Simulation summary

Within r2SCAN, the (101) surface of tetragonal PdAuIn4 (P4/mmm, no. 123) (14.9 Å thick film) is found to have an electron work function of 4.1 eV.
The (100) surface of tetragonal Hf3P (I-4, no. 82) (10.6 Å thick film) was studied in PBEsol, where its electron work function equals 3.5 eV.
Within vdW-DF-C09, the (010) surface of monoclinic CaAg3Ga3 (P2_1/m, no. 11) (8.7 Å thick film) is found to have an electron work function of 3.7 eV.
The (001) surface of tetragonal YCu4P2 (P4_2/mnm, no. 136) (9.4 Å thick film) was studied in r2SCAN, where its electron work function equals 3.9 eV.
Within r2SCAN, the (010) surface of monoclinic W4B3 (C2/m, no. 12) (7.7 Å thick film) is found to have an electron work function of 4.7 eV.
The (001) surface of monoclinic Ba3Ga2Si4 (C2/m, no. 12) (8.8 Å thick film) was studied in r2SCAN+SOC, where its electron work function equals 3.4 eV.
The (110) surface of Zr5Ti4Ir4 (I4/m) (22.4 Å film) was studied in r2SCAN, where its electron work function equals 3.5 eV.
Neutral Ta_{Hf} in a sheet of Hf2TaSe6 (36 atoms/cell) was studied in vdW-DF2, where its electron work function equals 5.3 eV.
The (001) surface of orthorhombic LaIrZn (Pnma, no. 62) (12.3 Å thick film) was studied in r2SCAN, where its electron work function equals 2.5 eV.
The (110) surface of tetragonal Sc3TiIr4 (P4/mmm, no. 123) (10.9 Å thick film) was studied in HSE06, where its electron work function equals 4.2 eV.
The (100) surface of tetragonal HfTiZnGa (I-4m2, no. 119) (4.1 Å thick film) was studied in PBEsol, where its electron work function equals 3.9 eV.
The (110) surface of tetragonal MoCu5 (P4/mmm, no. 123) (7.2 Å thick film) was studied in HSE12s, where its electron work function equals 4.2 eV.